Simulation summary

compound	symmetry	case	theory	remark	workfunction [eV]
SnCuO2	P4mm	sheet, 1 layer	PBE+D3(BJ)	-	5.09
RuIr(10-10)	P-3m1	film thickness 9.4 Å	r2SCAN meta-GGA	-	5.16
Ni4InSb(11-20)	P-6m2	film thickness 4.2 Å	DFT-LDA	-	4.79
WSe2	-	neutral W(Se) center in a sheet, 36 atoms per supercell	GGA-PBE	doubtful	4.19